Relaxed structures from a DFT study of Si on Al's site at the perfect basal screw dislocation in AlN (P63mc)

They can include metastable forms and reference structures, such as a clean host or a free molecule. Learned potentials proposed many of the starting structures, and made any amorphous part.

The host after the guest has left (288 Al and 288 N atoms), relaxed in r2SCAN:
576
Lattice="16.2484 -14.9327 1.5532 16.1962 14.9327 -1.5536 0 0 12.4276" pbc="T T T"
N 22.712 7.181 -0.566
Al 10.13 7.767 -0.617
Al 11.923 10.258 -0.499
Al 11.948 5.289 -0.37
Al 22.722 5.293 -0.351
N 11.928 7.187 -0.442
Al 20.923 7.777 -0.398
N 15.53 9.669 -0.381
N 20.931 9.673 -0.426
Al 17.324 10.259 -0.355
N 17.326 7.182 -0.311
Al 15.532 7.773 -0.339
N 17.318 12.155 -0.319
Al 15.524 12.745 -0.331
N 15.548 4.691 -0.224
N 20.945 4.687 -0.198
Al 17.34 5.284 -0.195
N 11.931 2.195 -0.125
Al 29.074 2.802 -0.093
N 17.323 2.199 0.036
Al 15.537 2.793 -0.047
N 3.776 2.2 0.132
Al 20.923 2.785 0.117
N 15.552 -0.292 0.173
Al 11.956 0.292 0.185
Al 17.34 0.299 0.193
N 17.349 -2.78 0.331
Al 15.556 -2.189 0.292
N 20.935 -0.306 0.325
N 22.68 2.188 0.325
N 11.961 -2.793 0.362
Al 20.946 -2.198 0.444
N 10.194 -0.307 0.362
Al 10.174 -2.194 0.505
Al 22.717 0.303 0.484
Al 7.448 2.786 0.492
Al 25.433 5.282 0.511
N 10.167 -5.272 0.611
Al 22.758 -4.676 0.628
N 22.744 -2.776 0.627
N 7.447 4.683 0.559
N 26.377 -5.265 0.885
Al 26.369 -2.178 0.931
Al 9.229 5.273 0.947
N 9.216 7.173 0.923
Al 23.643 7.77 0.942
Al 6.531 -4.671 0.962
N 6.519 -2.773 0.966
N 26.376 -0.278 0.966
N 28.162 -2.776 1.1
Al 12.835 7.775 1.117
N 12.832 9.672 1.067
Al 20.021 10.26 1.139
Al 4.727 -2.197 1.164
Al 28.163 0.293 1.196
N 12.855 4.692 1.216
N 23.696 4.682 1.217
N 14.63 7.184 1.216
N 20.019 7.183 1.179
Al 18.226 7.773 1.232
N 18.226 9.669 1.196
Al 14.627 10.258 1.167
N 14.621 12.155 1.209
Al 18.221 12.744 1.241
N 4.716 -0.3 1.339
N 31.771 -0.291 1.318
Al 6.48 0.322 1.283
N 9.18 2.19 1.251
Al 26.402 2.819 1.322
Al 14.645 5.286 1.307
Al 20.034 5.287 1.341
Al 1.115 0.302 1.385
N 28.163 2.19 1.41
Al 12.845 2.796 1.416
N 18.244 4.69 1.376
N 14.659 -12.737 1.51
N 14.63 2.2 1.518
Al 18.246 -12.134 1.617
Al 18.229 2.789 1.578
Al 14.681 -9.644 1.744
Al 14.649 0.299 1.709
N 20.008 2.193 1.683
Al 4.685 2.805 1.731
N 12.9 -10.24 1.757
N 18.265 -10.235 1.772
N 12.868 -0.298 1.755
N 18.24 -0.296 1.769
Al 20.029 0.296 1.845
Al 20.054 -9.641 1.887
N 14.667 -7.748 1.86
Al 12.874 -7.155 1.921
Al 18.259 -7.159 1.902
N 18.259 -5.264 1.921
Al 14.664 -4.675 1.904
N 14.659 -2.781 1.856
Al 12.865 -2.195 1.892
Al 18.25 -2.193 1.883
Al 9.221 0.276 1.908
N 6.436 2.174 1.905
Al 23.66 2.768 1.874
N 26.434 4.673 1.938
N 20.052 -7.748 1.998
N 12.871 -5.265 1.974
Al 20.055 -4.681 2.009
N 20.042 -2.786 1.991
N 9.233 -7.753 2.117
N 9.235 -2.78 2.102
N 23.66 -0.281 2.088
Al 6.51 5.267 2.1
Al 23.67 -7.172 2.224
N 23.672 -5.269 2.201
Al 9.249 -4.681 2.186
Al 23.656 -2.182 2.193
Al 25.464 -4.672 2.419
N 7.454 -5.262 2.494
N 25.451 -2.769 2.458
Al 7.453 -2.19 2.505
Al 25.439 0.307 2.507
N 22.712 7.181 2.541
Al 10.13 7.767 2.49
N 10.165 4.685 2.553
Al 11.923 10.258 2.608
N 3.817 -2.779 2.719
Al 29.074 -2.188 2.675
N 7.496 -0.293 2.7
N 29.077 -0.292 2.75
N 25.379 2.201 2.725
Al 11.948 5.289 2.737
N 11.928 7.187 2.664
Al 20.923 7.777 2.709
N 15.53 9.669 2.726
N 20.931 9.673 2.681
Al 10.159 2.8 2.793
Al 22.722 5.293 2.756
N 17.326 7.182 2.796
Al 15.532 7.773 2.768
Al 17.324 10.259 2.752
N 17.318 12.155 2.788
Al 15.524 12.745 2.776
N 2.02 -0.291 2.92
Al 3.805 0.31 2.935
Al 30.865 0.298 2.879
N 15.548 4.691 2.883
N 20.945 4.687 2.909
Al 17.34 5.284 2.912
N 11.931 2.195 2.981
Al 29.074 2.802 3.014
N 17.346 -12.734 3.14
Al 15.562 -12.138 3.095
N 17.323 2.199 3.143
Al 15.537 2.793 3.06
N 3.776 2.2 3.239
Al 20.923 2.785 3.224
N 15.578 -10.24 3.281
Al 11.994 -9.635 3.347
Al 17.365 -9.644 3.333
N 15.552 -0.292 3.28
Al 11.956 0.292 3.292
Al 17.34 0.299 3.299
N 20.963 -10.229 3.441
N 17.359 -7.749 3.442
Al 15.566 -7.157 3.42
N 17.349 -2.78 3.438
Al 15.556 -2.189 3.399
N 20.935 -0.305 3.432
N 22.68 2.188 3.432
N 11.966 -7.74 3.476
N 15.564 -5.263 3.455
Al 11.963 -4.685 3.539
Al 17.357 -4.675 3.469
N 11.961 -2.793 3.469
N 10.194 -0.307 3.469
Al 20.962 -7.166 3.573
N 20.965 -5.268 3.576
Al 10.174 -2.194 3.612
Al 20.946 -2.198 3.55
Al 22.717 0.303 3.591
Al 7.448 2.786 3.599
Al 25.433 5.282 3.618
Al 10.168 -7.17 3.658
N 10.167 -5.272 3.718
Al 22.758 -4.676 3.735
N 22.744 -2.776 3.734
N 7.447 4.683 3.666
N 22.755 -7.765 3.75
N 26.377 -5.265 3.992
Al 26.369 -2.178 4.038
N 9.216 7.173 4.03
Al 23.643 7.77 4.049
Al 6.531 -4.671 4.069
N 6.519 -2.773 4.073
N 26.376 -0.278 4.073
Al 9.229 5.273 4.054
N 28.163 -2.776 4.207
Al 12.835 7.775 4.224
N 12.832 9.672 4.174
Al 20.021 10.26 4.246
Al 4.727 -2.197 4.271
Al 28.163 0.293 4.303
N 12.855 4.692 4.323
N 23.696 4.682 4.324
N 14.63 7.184 4.323
N 20.019 7.183 4.286
Al 18.226 7.773 4.339
N 18.226 9.669 4.303
Al 14.627 10.258 4.274
N 14.621 12.155 4.316
Al 18.221 12.744 4.348
N 4.716 -0.3 4.445
N 31.771 -0.291 4.425
Al 6.48 0.322 4.39
N 9.18 2.19 4.358
Al 26.402 2.819 4.429
Al 14.645 5.286 4.414
Al 20.034 5.288 4.447
Al 1.115 0.302 4.492
N 28.163 2.19 4.517
Al 12.845 2.796 4.523
N 18.244 4.69 4.483
N 14.659 -12.737 4.617
N 14.63 2.2 4.624
Al 18.246 -12.134 4.724
Al 18.229 2.789 4.685
Al 14.649 0.299 4.816
N 20.008 2.193 4.79
Al 4.685 2.805 4.838
N 12.9 -10.24 4.863
N 18.265 -10.235 4.879
Al 14.681 -9.644 4.851
N 12.868 -0.298 4.862
N 18.24 -0.296 4.876
Al 20.054 -9.641 4.994
N 14.667 -7.748 4.967
Al 12.874 -7.155 5.028
Al 18.259 -7.159 5.009
N 18.259 -5.264 5.028
Al 14.664 -4.675 5.011
N 14.659 -2.781 4.963
Al 12.865 -2.195 4.999
Al 18.25 -2.193 4.99
Al 9.221 0.276 5.015
Al 20.029 0.296 4.952
N 6.436 2.174 5.012
Al 23.66 2.768 4.981
N 26.434 4.673 5.045
N 20.052 -7.748 5.105
N 12.871 -5.265 5.081
Al 20.055 -4.681 5.116
N 20.042 -2.786 5.098
N 9.233 -7.753 5.224
N 9.235 -2.78 5.208
N 23.66 -0.281 5.194
Al 6.51 5.267 5.207
Al 23.67 -7.172 5.331
N 23.672 -5.269 5.308
Al 9.249 -4.681 5.293
Al 23.656 -2.182 5.3
Al 25.464 -4.672 5.526
N 7.454 -5.262 5.601
N 25.451 -2.769 5.565
Al 7.453 -2.19 5.612
Al 25.439 0.307 5.614
N 22.712 7.181 5.648
Al 10.13 7.767 5.597
N 10.165 4.685 5.66
Al 11.923 10.259 5.715
N 3.817 -2.779 5.826
Al 29.074 -2.188 5.782
N 7.496 -0.293 5.806
N 25.379 2.201 5.832
Al 11.948 5.289 5.844
N 11.928 7.187 5.771
Al 20.923 7.777 5.816
N 15.53 9.669 5.833
N 20.931 9.673 5.788
N 29.077 -0.292 5.857
Al 10.159 2.8 5.9
Al 22.722 5.293 5.863
N 17.326 7.182 5.903
Al 15.532 7.773 5.875
Al 17.324 10.259 5.859
N 17.318 12.155 5.895
Al 15.524 12.745 5.883
N 2.02 -0.291 6.027
Al 3.805 0.31 6.042
Al 30.865 0.298 5.986
N 15.548 4.691 5.99
N 20.945 4.687 6.016
Al 17.34 5.284 6.019
N 11.931 2.195 6.088
Al 29.074 2.802 6.121
N 17.346 -12.734 6.247
Al 15.562 -12.138 6.202
N 17.323 2.199 6.249
Al 15.537 2.793 6.167
N 3.776 2.2 6.346
Al 20.922 2.785 6.331
N 15.578 -10.24 6.387
Al 17.365 -9.644 6.44
N 15.552 -0.292 6.387
Al 11.956 0.292 6.399
Al 17.34 0.299 6.406
N 20.963 -10.229 6.548
Al 11.994 -9.635 6.454
N 17.359 -7.749 6.549
Al 15.566 -7.157 6.527
N 17.349 -2.78 6.545
Al 15.556 -2.189 6.505
N 20.935 -0.306 6.539
N 22.68 2.188 6.539
N 11.966 -7.74 6.583
N 15.564 -5.263 6.562
Al 11.963 -4.685 6.646
Al 17.357 -4.675 6.576
N 11.961 -2.793 6.576
N 10.194 -0.307 6.576
Al 20.962 -7.166 6.68
N 20.965 -5.268 6.682
Al 10.174 -2.194 6.719
Al 20.946 -2.198 6.657
Al 22.717 0.303 6.698
Al 7.448 2.786 6.706
Al 25.433 5.282 6.725
Al 10.168 -7.17 6.765
N 10.167 -5.272 6.825
Al 22.758 -4.676 6.842
N 22.744 -2.776 6.84
N 7.447 4.683 6.773
N 22.755 -7.765 6.857
N 26.377 -5.265 7.099
Al 26.369 -2.178 7.144
N 9.216 7.173 7.137
Al 6.531 -4.671 7.176
N 6.519 -2.773 7.18
N 26.376 -0.278 7.18
Al 9.229 5.273 7.161
Al 23.643 7.77 7.156
N 28.162 -2.776 7.314
Al 12.835 7.775 7.331
N 12.832 9.672 7.281
Al 4.727 -2.197 7.378
Al 28.163 0.293 7.41
N 12.855 4.692 7.43
N 23.696 4.682 7.431
N 14.63 7.184 7.43
N 20.019 7.183 7.393
Al 18.226 7.773 7.446
N 18.226 9.669 7.41
Al 14.627 10.258 7.381
Al 20.021 10.26 7.352
N 14.621 12.155 7.423
N 31.771 -0.291 7.532
Al 6.48 0.322 7.497
N 9.18 2.19 7.465
Al 26.402 2.819 7.536
Al 14.645 5.286 7.52
Al 18.221 12.744 7.455
N 4.716 -0.3 7.552
Al 1.115 0.302 7.599
N 28.163 2.19 7.624
Al 12.845 2.796 7.63
N 18.244 4.69 7.59
Al 20.034 5.288 7.554
N 14.659 -12.737 7.724
N 14.63 2.2 7.731
Al 18.246 -12.134 7.831
Al 18.229 2.789 7.792
Al 14.649 0.299 7.923
N 20.008 2.193 7.897
Al 4.685 2.805 7.945
N 12.9 -10.24 7.97
N 18.265 -10.235 7.986
Al 14.681 -9.644 7.958
N 12.868 -0.298 7.968
N 18.24 -0.296 7.983
Al 20.054 -9.641 8.101
N 14.667 -7.748 8.074
Al 12.874 -7.155 8.135
Al 18.259 -7.159 8.115
N 18.259 -5.264 8.135
Al 14.664 -4.675 8.118
N 14.659 -2.781 8.07
Al 12.865 -2.195 8.105
Al 18.25 -2.193 8.097
Al 9.221 0.276 8.122
Al 20.029 0.296 8.059
N 6.436 2.174 8.119
Al 23.66 2.768 8.088
N 20.052 -7.748 8.212
N 12.871 -5.265 8.188
Al 20.055 -4.681 8.223
N 20.042 -2.786 8.205
N 26.434 4.673 8.152
N 9.233 -7.753 8.331
N 9.235 -2.78 8.315
N 23.66 -0.281 8.301
Al 6.51 5.267 8.314
Al 23.67 -7.172 8.437
N 23.672 -5.269 8.415
Al 9.249 -4.681 8.4
Al 23.656 -2.182 8.407
Al 25.464 -4.672 8.633
N 7.454 -5.262 8.708
N 25.451 -2.769 8.672
Al 7.453 -2.19 8.719
Al 25.439 0.307 8.721
Al 10.13 7.768 8.704
N 10.165 4.685 8.767
N 22.712 7.18 8.755
Al 11.923 10.259 8.821
N 3.817 -2.779 8.933
Al 29.074 -2.188 8.889
N 7.496 -0.293 8.913
N 25.379 2.201 8.939
N 11.928 7.187 8.878
Al 20.923 7.777 8.923
N 15.53 9.669 8.94
N 20.931 9.673 8.895
N 29.077 -0.292 8.964
Al 10.159 2.8 9.007
Al 11.948 5.289 8.951
Al 22.722 5.293 8.97
N 17.326 7.182 9.01
Al 15.532 7.773 8.982
Al 17.324 10.259 8.966
N 17.318 12.155 9.002
Al 15.524 12.745 8.99
N 2.02 -0.291 9.134
Al 3.805 0.31 9.149
Al 30.865 0.298 9.093
N 15.548 4.691 9.097
N 20.945 4.687 9.123
Al 17.34 5.284 9.126
N 11.931 2.195 9.195
Al 29.074 2.802 9.228
Al 15.562 -12.138 9.309
Al 15.537 2.793 9.274
N 17.346 -12.734 9.354
N 17.323 2.199 9.356
Al 20.922 2.785 9.438
N 15.578 -10.24 9.494
Al 17.365 -9.644 9.547
N 15.552 -0.292 9.494
Al 11.956 0.292 9.506
Al 17.34 0.299 9.513
N 3.776 2.2 9.453
Al 11.994 -9.635 9.561
Al 15.566 -7.157 9.634
Al 15.556 -2.189 9.612
N 20.935 -0.306 9.646
N 22.68 2.188 9.646
N 20.963 -10.229 9.655
N 11.966 -7.74 9.69
N 17.359 -7.749 9.656
N 15.564 -5.263 9.669
Al 17.357 -4.675 9.683
N 11.961 -2.793 9.683
N 17.349 -2.78 9.652
N 10.194 -0.307 9.683
Al 20.962 -7.166 9.787
N 20.965 -5.268 9.789
Al 11.963 -4.685 9.753
Al 10.174 -2.194 9.826
Al 20.946 -2.198 9.764
Al 22.717 0.303 9.805
Al 7.448 2.786 9.813
Al 25.433 5.282 9.832
Al 10.168 -7.17 9.872
N 10.167 -5.272 9.932
Al 22.758 -4.676 9.949
N 22.744 -2.776 9.947
N 7.447 4.683 9.88
N 22.755 -7.765 9.964
N 26.377 -5.265 10.206
N 9.216 7.173 10.244
Al 6.531 -4.671 10.283
N 6.519 -2.773 10.286
Al 26.369 -2.178 10.251
N 26.376 -0.278 10.287
Al 9.229 5.273 10.268
Al 23.643 7.77 10.263
N 28.163 -2.776 10.421
Al 12.835 7.775 10.438
N 12.832 9.672 10.388
Al 4.727 -2.197 10.485
Al 28.163 0.293 10.517
N 12.855 4.692 10.537
N 23.696 4.682 10.537
N 14.63 7.184 10.537
N 20.019 7.183 10.5
N 18.226 9.669 10.517
Al 14.627 10.258 10.488
Al 20.021 10.26 10.459
N 14.621 12.155 10.53
N 31.771 -0.291 10.639
Al 6.48 0.322 10.604
N 9.18 2.19 10.572
Al 26.402 2.819 10.643
Al 14.645 5.286 10.627
Al 18.226 7.773 10.553
Al 18.221 12.744 10.562
N 4.716 -0.3 10.659
Al 1.115 0.302 10.706
N 28.163 2.19 10.731
Al 12.845 2.796 10.737
N 18.244 4.69 10.697
Al 20.034 5.287 10.661
N 14.659 -12.737 10.831
N 14.63 2.2 10.838
Al 18.246 -12.134 10.937
Al 18.229 2.789 10.899
Al 14.649 0.299 11.029
N 20.008 2.193 11.004
N 12.9 -10.24 11.077
N 18.265 -10.235 11.093
Al 14.681 -9.644 11.065
N 12.868 -0.298 11.075
N 18.24 -0.296 11.09
Al 4.685 2.805 11.052
Al 20.054 -9.641 11.208
N 14.667 -7.748 11.181
Al 12.874 -7.155 11.242
Al 18.259 -7.159 11.222
N 18.259 -5.264 11.242
Al 14.664 -4.675 11.224
N 14.659 -2.781 11.177
Al 12.865 -2.195 11.212
Al 18.25 -2.193 11.203
Al 9.221 0.276 11.229
Al 20.029 0.296 11.165
N 6.436 2.174 11.226
Al 23.66 2.768 11.195
N 20.052 -7.748 11.319
N 12.871 -5.265 11.295
Al 20.055 -4.681 11.33
N 20.042 -2.786 11.312
N 26.434 4.673 11.259
N 9.233 -7.753 11.438
N 9.235 -2.78 11.422
N 23.66 -0.281 11.408
Al 6.51 5.267 11.421
Al 23.67 -7.172 11.544
N 23.672 -5.269 11.522
Al 9.249 -4.681 11.507
Al 23.656 -2.182 11.514
Al 25.464 -4.672 11.74
N 7.454 -5.262 11.815
N 25.451 -2.769 11.778
Al 7.453 -2.19 11.826
Al 25.439 0.307 11.828
N 10.165 4.685 11.873
N 3.817 -2.779 12.04
Al 29.074 -2.188 11.996
N 7.496 -0.293 12.02
N 25.379 2.201 12.046
N 29.077 -0.292 12.07
Al 10.159 2.8 12.114
N 2.02 -0.291 12.241
Al 30.865 0.298 12.2
Al 3.805 0.31 12.256
Al 15.561 -12.138 12.416
N 17.346 -12.734 12.461
N 15.578 -10.24 12.601
Al 11.994 -9.635 12.668
Al 17.365 -9.644 12.654
Al 15.566 -7.157 12.74
N 20.963 -10.229 12.762
N 11.966 -7.74 12.797
N 17.359 -7.749 12.762
N 15.564 -5.263 12.776
Al 17.357 -4.675 12.789
Al 20.962 -7.166 12.893
N 20.965 -5.268 12.896
Al 11.963 -4.685 12.86
Al 10.168 -7.17 12.978
N 22.755 -7.765 13.071
